Formula; Symmetry; Case; Theory; Result
NbCo3NiAg; R3m; -; DFT (LDA); "density of states within about 0.4 eV of the Fermi energy 1.135 states/eV per atom; spin polarization near the Fermi level -31.73 %; polycrystalline shear modulus in the Voigt-Reuss-Hill approximation 107.8 GPa; VRH-averaged elastic modulus E 280.9 GPa; highest phonon frequency at q = 0 for the cell used in the calculation 406.8 cm-1; maximum local spin moment 0.609 μ_B"
cubic NiBi2; No. 205; -; r²SCAN+SOC; density of states within about 0.4 eV of the Fermi energy 0.522 states/eV per atom
Cr3Si-type V3Pt; -; Al on the Pt site, 25% Al substitution; r²SCAN+SOC; density of states within about 0.4 eV of the Fermi energy 0.992 states/eV per atom
rhombohedral ScHfN2; No. 166; -; AM05; density of states within about 0.4 eV of the Fermi energy 0.214 states/eV per atom